When a two-dimensional crystal of ZrTe3 [P2_1/m, monoclinic] (2 monolayers) is calculated with SCAN+rVV10 (remark: doubtful), the work function is 5.0 eV.

When a (001)-oriented LaIrO4 surface [P2_1/c, monoclinic] (7.4 Å thick layer) is calculated with GGA-PBEsol, the work function is 4.5 eV.

We ran r2SCAN+D3(BJ) on a (010)-oriented Pd5Se surface [C2/m, monoclinic] (4.3 Å thick layer) and found that its work function is 4.9 eV.

We ran rev-vdW-DF2 on a neutral Ta-on-Zr antisite in a sheet of Zr2TaS6 (27-atom cell) (remark: doubtful: the cells may differ in a second way, such as a distortion that only some of them made, so their differences needn't come from the stated change) and found that its work function is 5.6 eV.

We ran GGA-PBEsol on a (100)-oriented LuVO3 surface [Pnma, orthorhombic] (5.5 Å thick layer) and found that its work function is 3.5 eV.

We ran GGA-PBEsol on a (010)-oriented TaV2N surface [C2/m, monoclinic] (8.7 Å thick layer) and found that its work function is 4.4 eV.

When a (111)-oriented Ag3ZnIn8 surface [Pm-3m, cubic] (3.8 Å thick layer) is calculated with HSE, the work function is 4.1 eV.

When a (0001)-oriented ScFe6Ge4 surface [R-3m, rhombohedral] (13.1 Å thick layer) is calculated with r²SCAN (remark: not the ground state), the work function is 5.1 eV.

We ran HSE on a (110)-oriented Ni2AgCu5 surface [Pmm2, orthorhombic] (6.2 Å thick layer) and found that its work function is 4.6 eV.

We ran HISS on a (101)-oriented Ta2Nb2Mn surface [I4/mmm, tetragonal] (12.4 Å thick layer) and found that its work function is 3.4 eV.

When a (110)-oriented Ta2Pd3 surface [I4/mmm, tetragonal] (4.0 Å thick layer) is calculated with GGA-PBEsol, the work function is 4.4 eV.

When a film, in (11-20) orientation, of MgYPt4Al2 (thickness t ≈ 9 Å (ordered-cell indices), Li substitution at the outermost Mg sites) is calculated with GGA-PBEsol, the work function is 4.4 eV.

When a (010) film of BaSr2Ga2Si2 (about 12 Å thick (on the ordered crystal's own axes), with La for the outermost Ba) is calculated with HISS, the work function is 3.6 eV.

We ran HSE on a (110)-oriented Ti2MoAu surface [P4/mmm, tetragonal] (9.1 Å thick layer) and found that its work function is 4.3 eV.

When the (111) surface of Pd6Zn2B [Fm-3m] (13.7 Å film) is calculated with WC (remark: doubtful), the work function is 4.7 eV.

We ran HSE on a (11-20)-oriented RhPt3 surface [R-3m, rhombohedral] (6.9 Å thick layer) and found that its work function is 4.8 eV.